First-principles data

| Formula | Space group | Case | Theory | Remark | Result | experimental value |
|---|---|---|---|---|---|---|
| Sr2PtPd | Fm-3m | on the lattice of Ca2PtPd | DFT-LDA | - | near-Fermi-level density of states (DOS, window half-width ≈ 0.2 eV) 0.169 states/eV per atom | - |
| SrCu2SiAs | I4mm | - | DFT (PBEsol) | - | near-Fermi-level density of states (DOS, window half-width ≈ 0.2 eV) 0.238 states/eV per atom; Hill shear modulus 56.55 GPa; Young's modulus E in the Hill approximation 139.6 GPa; elastic stiffness constant C11 166.8 GPa; elastic stiffness constant C12 37.77 GPa; elastic stiffness constant C13 56.10 GPa | - |
| monoclinic Na2NiZnO4 | P2/m, #10 | +2.4% [100] uniaxial strain | r2SCAN+rVV10 | - | near-Fermi-level density of states (DOS, window half-width ≈ 0.2 eV) 0.236 states/eV per atom; total energy per atom referenced to zero strain 3.413 meV atom⁻¹; uniaxial tensile stress (negative in compression) 4.590 GPa | - |
| trigonal NbWSe2Te2 | P3m1, #156 | - | rev-vdW-DF2 | - | near-Fermi-level density of states (DOS, window half-width ≈ 0.2 eV) 0.561 states/eV per atom; Hill shear modulus 22.38 GPa; Young's modulus E in the Hill approximation 57.08 GPa; elastic stiffness constant C11 131.9 GPa; elastic stiffness constant C12 35.57 GPa; elastic stiffness constant C13 11.80 GPa | - |
| tetragonal AgCoB | P4/nmm, #129 | using the MgCoB cell parameters | DFT-LDA | - | near-Fermi-level density of states (DOS, window half-width ≈ 0.2 eV) 0.451 states/eV per atom | - |
| cubic LuZn | Pm-3m, #221 | using the ScZn cell parameters | DFT (PBEsol) | - | near-Fermi-level density of states (DOS, window half-width ≈ 0.2 eV) 0.934 states/eV per atom; Fermi velocity averaged over the Fermi surface 3.412 10⁵ m/s; Hill shear modulus 49.62 GPa; Young's modulus E in the Hill approximation 130.4 GPa; elastic stiffness constant C11 150.3 GPa; elastic stiffness constant C12 99.89 GPa | - |
| MnTe2 | P-3m1 | on the lattice of VTe2 | HSE06 hybrid DFT | - | near-Fermi-level density of states (DOS, window half-width ≈ 0.2 eV) 0.377 states/eV per atom; spin polarisation near the Fermi level 71.24 %; highest spin moment of any atom 3.995 μB | unstrained MnTe2 (pyrite, Pa-3): ordered moment 5 μB (for Mn) |
| tetragonal CaAg2Ge2 | I4/mmm, #139 | -1% [110] uniaxial strain | DFT-LDA | - | near-Fermi-level density of states (DOS, window half-width ≈ 0.2 eV) 0.302 states/eV per atom | - |
| cubic ScCu4Zn | F-43m, #216 | - | PBEsol+SOC | - | near-Fermi-level density of states (DOS, window half-width ≈ 0.2 eV) 0.503 states/eV per atom | - |
| trigonal Hf2S2SeTe | P3m1, #156 | using the Ti2S2SeTe cell parameters | r2SCAN+rVV10 | - | near-Fermi-level density of states (DOS, window half-width ≈ 0.2 eV) 0.247 states/eV per atom | - |
| MoPt2Au2 | P-3m1 | - | r2SCAN meta-GGA | - | near-Fermi-level density of states (DOS, window half-width ≈ 0.2 eV) 0.803 states/eV per atom | - |
| TaCrMn | Imma | - | DFT (PBEsol) | - | near-Fermi-level density of states (DOS, window half-width ≈ 0.2 eV) 1.342 states/eV per atom; spin polarisation near the Fermi level 12.62 %; Hill shear modulus 84.15 GPa; Young's modulus E in the Hill approximation 227.4 GPa; highest spin moment of any atom 0.738 μB; Hill-averaged Poisson ratio 0.351 | - |
| tetragonal ZrNb2N | P4/nmm, #129 | - | DFT-LDA | doubtful: the average over energy may be far from the value at the Fermi level itself, and can even change the other way | near-Fermi-level density of states (DOS, window half-width ≈ 0.2 eV) 0.746 states/eV per atom | - |
| TiAgCuSn | F-43m | on the lattice of TiRhCuSn | DFT (PBEsol) | doubtful | near-Fermi-level density of states (DOS, window half-width ≈ 0.2 eV) 0.918 states/eV per atom; Fermi velocity averaged over the Fermi surface 2.424 10⁵ m/s; highest spin moment of any atom 0.000 μB | - |
| CaRu2Sb2 | I4/mmm | on the lattice of LaRu2Sb2 | MS-PBEl | - | near-Fermi-level density of states (DOS, window half-width ≈ 0.2 eV) 0.338 states/eV per atom | - |
| hexagonal Ca3Al4Zn2 | P-62m, #189 | using the Ca3Al4Sn2 cell parameters | PBEsol+SOC | doubtful | near-Fermi-level density of states (DOS, window half-width ≈ 0.2 eV) 0.466 states/eV per atom | - |
| cubic ZrFe4Pd | F-43m, #216 | - | HSE06 hybrid DFT | - | near-Fermi-level density of states (DOS, window half-width ≈ 0.2 eV) 0.474 states/eV per atom; spin polarisation near the Fermi level -26.54 %; highest spin moment of any atom 3.023 μB | - |
| hexagonal Li5Ag | P-62m, #189 | - | DFT-LDA | - | near-Fermi-level density of states (DOS, window half-width ≈ 0.2 eV) 0.405 states/eV per atom | - |
| trigonal SnPbGe2Te6 | P312, #149 | (0001)-plane biaxial strain: +1%, cell clamped out of plane | mBEEF | - | near-Fermi-level density of states (DOS, window half-width ≈ 0.2 eV) 0.261 states/eV per atom | - |
| Ti2IrCo5 | Amm2 | - | r2SCAN+rVV10 | - | near-Fermi-level density of states (DOS, window half-width ≈ 0.2 eV) 1.027 states/eV per atom | - |
| orthorhombic Ru3Zn2Si | Cmmm, #65 | - | HSE06 hybrid DFT | - | near-Fermi-level density of states (DOS, window half-width ≈ 0.2 eV) 0.607 states/eV per atom; Hill shear modulus 101.5 GPa; Young's modulus E in the Hill approximation 263.7 GPa; Hill-averaged Poisson ratio 0.299; polycrystalline P-wave velocity 6.000 km/s; transverse sound velocity vt of the polycrystalline aggregate 3.214 km/s | - |
| WC-type TaC | - | - | OFR2 | - | near-Fermi-level density of states (DOS, window half-width ≈ 0.2 eV) 0.838 states/eV per atom; Fermi velocity averaged over the Fermi surface 3.651 10⁵ m/s | - |
| hexagonal ScCuIn | P63/mmc, #194 | - | DFT (PBEsol) | - | near-Fermi-level density of states (DOS, window half-width ≈ 0.2 eV) 0.743 states/eV per atom; Hill shear modulus 45.58 GPa; Young's modulus E in the Hill approximation 117.0 GPa; Hill-averaged Poisson ratio 0.283; polycrystalline P-wave velocity 4.705 km/s; transverse sound velocity vt of the polycrystalline aggregate 2.587 km/s | - |
| CaIr2B2 | Fddd | on the lattice of SrIr2B2 | r2SCAN+SOC | - | near-Fermi-level density of states (DOS, window half-width ≈ 0.2 eV) 0.163 states/eV per atom | - |
| In2GaAs2Sb | P3m1 | +1.6% uniaxial strain along [0001] | HSE12 | - | near-Fermi-level density of states (DOS, window half-width ≈ 0.2 eV) 0.029 states/eV per atom | - |
| fluorite-type CoSi2 | Fm-3m, #225 | under biaxial strain of -1% in the (111) plane | HSE06 hybrid DFT | - | near-Fermi-level density of states (DOS, window half-width ≈ 0.2 eV) 0.259 states/eV per atom; Fermi velocity averaged over the Fermi surface 9.706 10⁵ m/s | - |
| monoclinic Mg2Hf2AsP3 | Pm, #6 | under 6 GPa | MN12-L | - | near-Fermi-level density of states (DOS, window half-width ≈ 0.2 eV) 0.126 states/eV per atom | - |
| tetragonal WMo7 | I4/mmm, #139 | - | DFT (PBEsol) | - | near-Fermi-level density of states (DOS, window half-width ≈ 0.2 eV) 0.601 states/eV per atom; Hill shear modulus 130.0 GPa; Young's modulus E in the Hill approximation 338.4 GPa; elastic stiffness constant C11 454.4 GPa; elastic stiffness constant C12 227.2 GPa; elastic stiffness constant C13 172.5 GPa | - |
| trigonal Pt3Se4Te2 | P3m1, #156 | under 1 GPa | DFT-LDA | - | near-Fermi-level density of states (DOS, window half-width ≈ 0.2 eV) 0.346 states/eV per atom | - |
| tetragonal MnCoSi4 | P4/mmm, #123 | using the MnOsSi4 cell parameters | HSE06 hybrid DFT | - | near-Fermi-level density of states (DOS, window half-width ≈ 0.2 eV) 0.351 states/eV per atom | - |
| CaPtCN | P4/nmm | - | DFT (PBEsol) | - | near-Fermi-level density of states (DOS, window half-width ≈ 0.2 eV) 0.203 states/eV per atom | - |
| orthorhombic Hf3B4 | Immm, #71 | - | r2SCAN meta-GGA | - | near-Fermi-level density of states (DOS, window half-width ≈ 0.2 eV) 0.292 states/eV per atom | - |